{"formula": "In2GeSTe2", "sg": "Fmm2", "xc": "MACE-MPA-0 (machine-learned potential)", "volume [Å³ per atom]": 27.9}
{"formula": "NaHCl₂", "sg": "No. 12", "xc": "DFT-PBEsol", "calculated band gap [eV]": 5.42}
{"formula": "Ca₃MgPd₈", "sg": "No. 1", "case": "neutral calcium vacancy (next to 3 Ca, 1 Mg and 12 Pd), supercell of 36 atoms", "xc": "DFT (r2SCAN)", "density of states within about 0.4 eV of the Fermi level [states/eV per atom]": 0.484}
{"formula": "ScZrRuCo", "sg": "No. 216", "case": "substitutional palladium on the cobalt site, substituted fraction x = 1/8", "xc": "hybrid DFT (HSE06)", "remark": "doubtful: it includes the strain energy of another functional's geometry", "substitution energy [eV]": -6.03}
{"formula": "V₂W", "sg": "No. 139", "case": "substitutional chromium on the vanadium site, substituted fraction x = 1/18", "xc": "hybrid DFT (HSE06)", "density of states within about 0.4 eV of the Fermi level [states/eV per atom]": 0.943}
{"formula": "ordered Hf₀.₂Zr₀.₈Se₁.₄Te₀.₆", "sg": "No. 156", "xc": "rVV10", "elastic constant C44 [GPa]": 11.20, "Poisson's ratio (Hill average)": 0.246}
{"formula": "YSc₂In₃N₆", "sg": "No. 8", "case": "neutral nitrogen vacancy (next to 3 In, 2 Sc and 1 Y), 24-atom simulation cell, with respect to the elemental phases", "xc": "SevenNet-0 (machine-learned potential)", "formation energy [eV]": 2.22}
{"formula": "Ni₂SnO₄", "sg": "No. 227", "xc": "TM", "remark": "doubtful: the cell isn't fully relaxed", "volume [Å³ per atom]": 11.1}